Computed values

| Crystal | Space group | System | Method | Remark | Result |
|---|---|---|---|---|---|
| Lu₂S₂Te | Immm | - | rev-vdW-DF2 | - | mean electron mass 0.53 m_e |
| CeSi | Pnma | - | PBEsol+SOC | - | density of states within about 0.2 eV of the Fermi level 3.399 states/eV per atom; largest spin moment on one atom 0.381 μB; largest orbital moment on one atom, in size 0.304 μB |
| ErZrBi | P4/nmm | at 6 GPa | HSE06 | doubtful | density of states within about 0.2 eV of the Fermi level 1.156 states/eV per atom |
| HfPt2Se6 | C2/m | - | LDA | - | computed band gap 0.20 eV |
| GaAl3P2As2 | Amm2 | -2.4% biaxial strain in the (010) plane, other dimensions held | optB88-vdW | - | computed smallest direct gap 1.281 eV |
| Pt₄Cu₃Al | I4/mmm | - | MACE-MPA-0 (machine-learned potential) | - | lowest optical phonon at the zone centre (negative if imaginary) 75.01 cm⁻¹ |
| MnFe3 | R-3m | +2.4% uniaxial strain along [0001] | MEAM (force field) | - | volume 12.0 Å³/atom |
| Pt₂NiCuAl₆ | Amm2 | - | EAM (force field) | without LO-TO splitting | top optical phonon 289 cm-1 |
| Ti₂SnS₃Se₃ | P3m1 | - | BEEF-vdW | - | computed band gap 0.00 eV |
| CuPtO₃ | Cmmm | - | TPSS | - | density of states within about 0.2 eV of the Fermi level 0.505 states/eV per atom |
| MnFe₁₁Co₄Pd₂Ni₂ | I4mm | in the MnFe₁₁Pt₄Pd₂Ni₂ lattice | r2SCAN | - | density of states within about 0.4 eV of the Fermi level 0.628 states/eV per atom; spin polarisation near the Fermi level -56.31 %; largest spin moment on one atom 3.607 μB |
| Ba₂Cu₂BiAs | P6̄m2 | P6̄m2 ordering, 50% unlike pairs | LDA | - | density of states within about 0.4 eV of the Fermi level 0.209 states/eV per atom |